{"formula": "cubic MgTiIrAl", "sg": "F-43m", "case": "for T = 300 K", "xc": "DFT (r2SCAN)", "frequency at 50% cumulative lattice thermal conductivity [1/cm]": 73, "frequency at 90% cumulative lattice thermal conductivity [1/cm]": 208}
{"formula": "tetragonal KNaPrTaO5", "sg": "P4/nmm", "case": "for T = 300 K", "xc": "DFT (r2SCAN)", "frequency at 50% cumulative lattice thermal conductivity [1/cm]": 46, "frequency at 90% cumulative lattice thermal conductivity [1/cm]": 268}
{"formula": "RbMgI3", "sg": "Pnma", "case": "at 300 K", "xc": "r²SCAN+rVV10", "frequency at 50% cumulative lattice thermal conductivity [1/cm]": 28, "frequency at 90% cumulative lattice thermal conductivity [1/cm]": 75}
{"formula": "Ti3Rh5", "sg": "Pbam", "case": "at 600 K", "xc": "DFT (r2SCAN)", "frequency at 50% cumulative lattice thermal conductivity [1/cm]": 76, "frequency at 90% cumulative lattice thermal conductivity [1/cm]": 176}